zero-bias (short-circuit) wurtzite GaN(0001) capacitor with two NbO2-terminated SrNbO3(001) contacts, 8 cation planes thick, cubic perovskite SrNbO3 strained to fit the film, single domain, at the interface that the polarization points away from by r2SCAN+rVV10 (remark: not checked against measurements; an interface reacted) → areal density of contacts from the film's N to the electrode's Nb 8.9 per nm², shortest length of contacts from the film's N to the electrode's Nb 1.97 Å, mean length of contacts from the film's N to the electrode's Nb 2.16 Å, areal density of contacts from the film's Ga to the electrode's Nb 13.9 per nm², shortest length of contacts from the film's Ga to the electrode's Nb 2.82 Å, mean length of contacts from the film's Ga to the electrode's Nb 3.16 Å